DFT results

Compound & Space group & Case & Functional & Remark & Log10 of the solubility in I atoms per host atom (100 °C) & Log10 of the solubility in I atoms per host atom (400 °C) & Log10 of the solubility in I atoms per host atom (800 °C) \\
\hline
ruthenium monosilicide (RuSi) & Pm$\bar{3}$m & I interstitial, host Si forced off its site and replaced there by I, exposed to 1 bar HI + 1 bar H$_{2}$, compound formation suppressed & r²SCAN & not checked against measurements; the small cell strains the interstitial, raising its energy & -174.7 & -98.8 & -63.6 \\